Compound & Case & Theory & Remark & Result \\
\hline
an isolated pair of neutral Ti and Hf atoms & lowest electronic state found, relative to the separate atoms & scalar-relativistic MP2 & not checked against measurements; lacks spin-orbit coupling, which matters here; less sure, as one determinant describes the pair poorly; far from CCSD(T), as second order isn't enough & interaction energy (1.8 Å apart) -1.706 eV \\
a-InGaZnO (In:Ga:Zn = 5:1:3) & Zn atom (bonded to 4 O; 3.59 Å from the defect) at an O vacancy (charge 0; the missing O was bonded to 2 In, 1 Ga and 1 Zn; nearest metals In at 1.6 Å, In at 2.0 Å, Zn at 2.5 Å, Ga at 2.8 Å and Zn at 3.6 Å) & DFT (r2SCAN) & not checked against measurements; a learned potential made the glass; with the core hole its sign may differ & initial-state Zn 1s binding-energy shift (relative to its element's mean in the defect-free film) 0.16 eV; initial-state Zn 1s binding-energy shift (relative to the same atom without the defect) 0.07 eV \\
Hf0.5Zr0.5O2 in the tetragonal P42/nmc structure with Ca replacing 3.12% of the cations, charge-balanced by vacancies on 1.56% of the O sites & fully relaxed Zr16Hf15CaO63 supercell, one special quasi-random structure & HSE06 on r2SCAN+rVV10 geometries & not checked against measurements & highest filled level relative to the polar Pca21 phase's (aligned at the anions) -0.06 eV; lowest empty level relative to the polar Pca21 phase's (aligned at the anions) 0.47 eV \\
hydroxylated (-111) surface of monoclinic HfO2 with 2.3 terminal and 2.3 bridging OH groups per nm² & Br atom (in Br2Hf; bonded to Hf, and to Hf of the surface; accepting an H bond from O) of the adsorbed product of the step O-H* + O-HfBr3* → (O)2HfBr2* + HBr (earlier: HfBr4 binds at O-H and loses Br as HBr), coverage = 0.76/nm2 & r2SCAN ΔSCF on r2SCAN+rVV10 geometries & its lab check passed, but had no case like this; the product may have lower forms & core-level Br 3d5/2 binding energy (from the vacuum level of the adsorbate-free surface, calibrated to one measured line) 73.75 eV \\
gaseous CoCp(PH3) & name: (cyclopentadienyl)(phosphine)cobalt & ωB97M-V//ωB97X-D3(BJ) & - & change in the cation's energy on relaxing from the neutral's geometry -0.22 eV \\
NaTaO3 perovskite & (001)-oriented film under 0% biaxial strain, Pnma phase, pseudocubic axes with a ≤ b & PBEsol on r2SCAN+rVV10 geometries & not checked against measurements & mean Born effective charge of O along a -3.13 e; mean Born effective charge of O along b -3.12 e; mean Born effective charge of O along c -3.12 e \\
free pair of neutral sulfur and lead atoms & most stable electronic state found, E = 0 for the dissociated atoms & scalar-relativistic MP2 & not checked against measurements; lacks spin-orbit coupling, which matters here & interaction energy (1 Å apart) 154.4 eV; interaction energy (1.1 Å apart) 100.3 eV; interaction energy (1.2 Å apart) 65.77 eV; interaction energy (1.3 Å apart) 42.72 eV; interaction energy (1.4 Å apart) 26.94 eV; interaction energy (1.5 Å apart) 16.04 eV \\
Σ41 (540)[001] symmetric tilt grain boundary in diamond-cubic Si & - & DFT (r2SCAN) & not checked against measurements; may depend on the cell's size & grain boundary energy 0.626 J/m²; excess volume per area -0.02 Å \\